Calculated properties

- SmBi₂O₄Br in P4/mmm, neutral interstitial H, relative to the pure elements, supercell of 32 atoms: MACE-MPA-0 (machine-learned potential) defect formation energy 0.0 eV
- RhCo₄ (101̄1) surface in R3̄m, 6.6 Å thick layer: r2SCAN density of states within about 0.2 eV of the Fermi level 0.882 states/eV per atom, spin polarisation near the Fermi level -57.88 %, largest spin moment on one atom 2.171 μB
- Rb3K2CuSb2 in R-3m, Ra substituting for Rb (next to 3 Cu, 4 K, 4 Rb and 3 Sb), 1 in 12: PET-MAD-S 1.6 (machine-learned potential) substitution energy 0.1 eV
- Nb₅WPtAl in Pmm2: BEEF-vdW density of states within about 0.4 eV of the Fermi level 1.177 states/eV per atom, energy of mixing from W6PtAl and Nb6PtAl in the Pm-3 structure 15.71 meV/atom
- Fe₄PdNi₇ in P1̄, neutral Fe-site vacancy (next to 3 Fe and 9 Ni), relative to the pure elements, supercell of 24 atoms: r²SCAN+rVV10 (remark: doubtful: it includes the strain energy of another functional's geometry) defect formation energy 1.9 eV
- HfGeO₄ in I4₁/amd, neutral interstitial H, cell size N_atoms = 36: GW (G0W0 from r²SCAN) theoretical widest gap near the Fermi level 3.068 eV, theoretical gap between filled and empty levels 2.321 eV
- Ti₂TaNi (110) surface in P4/mmm, 8.4 Å thick layer: WC density of states within about 0.2 eV of the Fermi level 1.296 states/eV per atom
- InAlSe₂ (010) surface in P1̄, 15.1 Å thick layer: TM electron affinity 4.0 eV